First-principles data

Q: What does HSE06 hybrid DFT give for rhombohedral Lu3Te2SeH3 (space group #155)?
A: The E_mix (ref. LuTeH and LuSeH, both P-6m2) is 24.20 meV/atom.